| Compound | Space group | Case | Theory | Remark | Result | experiment |
|---|---|---|---|---|---|---|
| InLiCs2Cl6 | No. 123 | - | DFT-PBEsol | - | hole mass (harmonic mean over directions) 1.742 m_e | - |
| ordered CuIn0.5Ga0.5O2 | No. 164 | - | WC | doubtful | hole mass (harmonic mean over directions) 3.064 m_e | - |
| CsAgO | Cmcm | - | rSCAN | - | hole mass (harmonic mean over directions) 0.702 m_e | - |
| TiSiO4 (titanium orthosilicate) | No. 65 | - | WC | - | hole mass (harmonic mean over directions) 1.859 m_e | - |
| HfGeSiO6 | No. 3 | - | DFT-PBEsol | doubtful | hole mass (harmonic mean over directions) 2.572 m_e | - |
| NaK2AsCl6 | No. 225 | - | DFT-PBEsol | - | hole mass (harmonic mean over directions) 2.196 m_e | - |
| In2ScB3N6 | No. 157 | - | DFT-PBEsol | doubtful | hole mass (harmonic mean over directions) 1.698 m_e | - |
| 4H-silicon carbide | - | -1% biaxial strain in the (10-10) plane | GFN1-xTB (tight binding) | - | hole mass (harmonic mean over directions) 1.049 m_e; energy relative to the unstrained cell 3.264 meV/atom; mean in-plane stress, positive in tension -4.677 GPa | unstrained SiC (4H, P63mc): hole mass = 1 m_e (density-of-states) |